First-principles data

HfZrTi2Te8 (space group C2/m); MS-B86bl (remark: doubtful: it includes the strain energy of another functional's geometry); E_mix (ref. ZrTiTe4 and HfTiTe4, both P2/m): 0.070 meV per atom